{"compound": "Fe3N", "space_group": "C2221", "method": "r2SCAN meta-GGA", "absorption cross section per unit volume of a small sphere in water from 400 to 700 nm [μm²/μm³]": 15, "absorption cross section per unit volume of a small sphere in water from 700 to 1350 nm [μm²/μm³]": 4.5}
{"compound": "Pt₃La₄", "space_group": "R3̄c, #167", "method": "r2SCAN meta-GGA", "absorption cross section per unit volume of a small sphere in water from 400 to 700 nm [μm²/μm³]": 23, "absorption cross section per unit volume of a small sphere in water from 700 to 1350 nm [μm²/μm³]": 5.0}
{"compound": "SnSc₂P", "space_group": "Cmcm, #63", "method": "r2SCAN meta-GGA", "absorption cross section per unit volume of a small sphere in water from 400 to 700 nm [μm²/μm³]": 12, "absorption cross section per unit volume of a small sphere in water from 700 to 1350 nm [μm²/μm³]": 6.2}
{"compound": "GaNi₂La", "space_group": "R3̄m, #166", "method": "r2SCAN meta-GGA", "absorption cross section per unit volume of a small sphere in water from 400 to 700 nm [μm²/μm³]": 19, "absorption cross section per unit volume of a small sphere in water from 700 to 1350 nm [μm²/μm³]": 5.6}
{"compound": "VPdAl2", "space_group": "P4/mmm", "method": "r2SCAN meta-GGA", "absorption cross section per unit volume of a small sphere in water from 400 to 700 nm [μm²/μm³]": 13, "absorption cross section per unit volume of a small sphere in water from 700 to 1350 nm [μm²/μm³]": 3.6}
{"compound": "nickeline (NiAs)", "space_group": "P63/mmc", "method": "r2SCAN meta-GGA", "absorption cross section per unit volume of a small sphere in water from 400 to 700 nm [μm²/μm³]": 24, "absorption cross section per unit volume of a small sphere in water from 700 to 1350 nm [μm²/μm³]": 4.1}
{"compound": "Sn₄Ag₄Sr₃", "space_group": "Immm, #71", "method": "r2SCAN meta-GGA", "absorption cross section per unit volume of a small sphere in water from 400 to 700 nm [μm²/μm³]": 21, "absorption cross section per unit volume of a small sphere in water from 700 to 1350 nm [μm²/μm³]": 11}
{"compound": "Sr4Mg3Ag", "space_group": "P4/mmm", "method": "r2SCAN meta-GGA", "absorption cross section per unit volume of a small sphere in water from 400 to 700 nm [μm²/μm³]": 33, "absorption cross section per unit volume of a small sphere in water from 700 to 1350 nm [μm²/μm³]": 12}
{"compound": "CaK₈Se₆", "space_group": "I4̄2m, #121", "method": "r²SCAN+rVV10", "absorption cross section per unit volume of a small sphere in water from 400 to 700 nm [μm²/μm³]": 0.88, "absorption cross section per unit volume of a small sphere in water from 700 to 1350 nm [μm²/μm³]": 18}
{"compound": "Sn₂RhMg₆", "space_group": "P6̄2m, #189", "method": "r2SCAN meta-GGA", "absorption cross section per unit volume of a small sphere in water from 400 to 700 nm [μm²/μm³]": 12, "absorption cross section per unit volume of a small sphere in water from 700 to 1350 nm [μm²/μm³]": 4.1}
{"compound": "CuSc₃N", "space_group": "Imma, #74", "method": "r2SCAN meta-GGA", "absorption cross section per unit volume of a small sphere in water from 400 to 700 nm [μm²/μm³]": 16, "absorption cross section per unit volume of a small sphere in water from 700 to 1350 nm [μm²/μm³]": 6.5}
{"compound": "NiY₈Te₄Se₃", "space_group": "R3̄m, #166", "method": "r²SCAN+rVV10", "absorption cross section per unit volume of a small sphere in water from 400 to 700 nm [μm²/μm³]": 17, "absorption cross section per unit volume of a small sphere in water from 700 to 1350 nm [μm²/μm³]": 13}
{"compound": "Cu₅Pt₆Si", "space_group": "Immm, #71", "method": "r2SCAN meta-GGA", "absorption cross section per unit volume of a small sphere in water from 400 to 700 nm [μm²/μm³]": 16, "absorption cross section per unit volume of a small sphere in water from 700 to 1350 nm [μm²/μm³]": 5.2}
{"compound": "Ga₈Ag₂Mg", "space_group": "C2/m, #12", "method": "r2SCAN meta-GGA", "absorption cross section per unit volume of a small sphere in water from 400 to 700 nm [μm²/μm³]": 8.7, "absorption cross section per unit volume of a small sphere in water from 700 to 1350 nm [μm²/μm³]": 2.8}
{"compound": "Ga₃Nb₁₂Si", "space_group": "Pmmm, #47", "method": "r2SCAN meta-GGA", "absorption cross section per unit volume of a small sphere in water from 400 to 700 nm [μm²/μm³]": 11, "absorption cross section per unit volume of a small sphere in water from 700 to 1350 nm [μm²/μm³]": 4.6}
{"compound": "MgBiO₃", "space_group": "Pnma, #62", "method": "r2SCAN meta-GGA", "absorption cross section per unit volume of a small sphere in water from 400 to 700 nm [μm²/μm³]": 11, "absorption cross section per unit volume of a small sphere in water from 700 to 1350 nm [μm²/μm³]": 9.7}
{"compound": "Zn₂Ag₃", "space_group": "Immm, #71", "method": "r2SCAN meta-GGA", "absorption cross section per unit volume of a small sphere in water from 400 to 700 nm [μm²/μm³]": 22, "absorption cross section per unit volume of a small sphere in water from 700 to 1350 nm [μm²/μm³]": 0.89}
{"compound": "ScCaSe₂", "space_group": "R3̄m, #166", "method": "r2SCAN meta-GGA", "absorption cross section per unit volume of a small sphere in water from 400 to 700 nm [μm²/μm³]": 9.6, "absorption cross section per unit volume of a small sphere in water from 700 to 1350 nm [μm²/μm³]": 25}
{"compound": "Fe₄TaTi₅", "space_group": "P4/mmm, #123", "method": "r2SCAN meta-GGA", "absorption cross section per unit volume of a small sphere in water from 400 to 700 nm [μm²/μm³]": 7.7, "absorption cross section per unit volume of a small sphere in water from 700 to 1350 nm [μm²/μm³]": 3.3}
{"compound": "SrB₆", "space_group": "Pm3̄m, #221", "method": "r2SCAN meta-GGA", "absorption cross section per unit volume of a small sphere in water from 400 to 700 nm [μm²/μm³]": 3.5, "absorption cross section per unit volume of a small sphere in water from 700 to 1350 nm [μm²/μm³]": 0.03}
{"compound": "Cu₂Pt₂P", "space_group": "Ccc2, #37", "method": "r2SCAN meta-GGA", "absorption cross section per unit volume of a small sphere in water from 400 to 700 nm [μm²/μm³]": 12, "absorption cross section per unit volume of a small sphere in water from 700 to 1350 nm [μm²/μm³]": 6.2}
{"compound": "AgSn2Bi", "space_group": "R-3m", "method": "r²SCAN+rVV10", "absorption cross section per unit volume of a small sphere in water from 400 to 700 nm [μm²/μm³]": 8.8, "absorption cross section per unit volume of a small sphere in water from 700 to 1350 nm [μm²/μm³]": 1.3}
{"compound": "SrRuIrGa2", "space_group": "I-4m2", "method": "r2SCAN meta-GGA", "absorption cross section per unit volume of a small sphere in water from 400 to 700 nm [μm²/μm³]": 19, "absorption cross section per unit volume of a small sphere in water from 700 to 1350 nm [μm²/μm³]": 6.2}
{"compound": "ZnPt₃Ta₂", "space_group": "P4/mmm, #123", "method": "r2SCAN meta-GGA", "absorption cross section per unit volume of a small sphere in water from 400 to 700 nm [μm²/μm³]": 14, "absorption cross section per unit volume of a small sphere in water from 700 to 1350 nm [μm²/μm³]": 3.9}